First-principles data

Calculations on Y3PbC (Pm-3m) (r2SCAN structure) with HSE06 + Boltzmann transport with a constant mean free path (remark: the same calculation in r2SCAN missed its lab check) yield an apparent carrier concentration from the magnitude of the mean Hall coefficient at 295 K of 0.784 ×10²² cm⁻³ and a 295 K Hall mobility per nm of MFP of 3.73 cm²/(V s). Calculations on a free pair of neutral niobium and iridium atoms (lowest electronic state found, head-on collision, by centre-of-mass energy) with scalar-relativistic LDA (remark: not checked against measurements) yield a distance of closest approach r0 at E = 300 eV of 0.945 angstrom, a distance of closest approach r0 at E = 1000 eV of 0.718 angstrom and a distance of closest approach r0 at E = 3000 eV of 0.527 angstrom. With rev-vdW-DF2, we obtain for clean NiAl(110) with adsorbed SiH2I2 (coverage 1.08 per nm², intact) (remark: the same calculation in r2SCAN+rVV10 missed its lab check; partly dissociated, with a bond stretched by over 18%) an energy of adsorption, negative when adsorption is favorable of -1.92 eV. Calculations on the gas-phase dissociative ionization e⁻ + WOI2 → WI2⁺ + O + 2 e⁻ with PBE0-D3(BJ)//ωB97X-D3(BJ) (remark: not checked against measurements) yield a thermochemical reaction threshold ΔE(0 K) of 15.14 eV. With HISS, we obtain for Cl on O's site in amorphous Ga-Zn oxide (Ga:Zn = 2:1) (at an O site originally bonded to Ga at 1.84 Å, Ga at 1.88 Å, Zn at 1.96 Å, Fermi level at the conduction band minimum, against ½Cl2 and ½O2) (remark: a learned potential made the glass; not checked against measurements; one site in one model) a formation energy of the defect in the +1 charge state of 2.85 eV. With r²SCAN, we obtain for Fe_Hf in monoclinic hafnium dioxide (in its lowest form at each charge) (remark: the supercell may bias an open shell's anisotropy; not checked against measurements) a dE_f/dε_∥ ((001) biaxial strain, tension positive, charge state -2, EF = E_VBM) of -69 meV/% and a slope of defect formation energy vs. tensile strain, uniaxial stress along [100], charge -2, Fermi level at the valence band edge of -97 meV/%. With r2SCAN-D4/SMD//B3LYP-D4, we obtain for the transformation of NH2OH plus Ge(OH)2(GeH3)2 into Ge(OH)2(GeH3)(ONH2) plus GeH4 under aqueous conditions (undissociated molecules at 1 mol/L in pure water, no explicit solvent) (remark: checked against only a few measurements) a reaction Gibbs energy ΔrG at 25 °C of -18.7 kJ/mol. Calculations on the gas-phase dissociation Te(NMe2)(OH)⁻ → Te(NMe2) + OH⁻ with ωB97M-V//ωB97X-D3(BJ) (remark: not checked against measurements) yield a reaction energy for dissociation at 0 K of 1.64 eV.